compound; space group; system; functional; linear thermal expansion coefficient at room temperature from molecular dynamics with a DFT-corrected potential [ppm/°C]
sodium tantalum nitride (NaTaN2); R3; temperature: 1200; PET-MAD corrected by r2SCAN, by classical dynamics at 300 K; 11.7
titanium tantalum carbide (TiTaC2); I41/amd; temperature: 1600; PET-MAD corrected by r2SCAN, by classical dynamics at 300 K; 7.7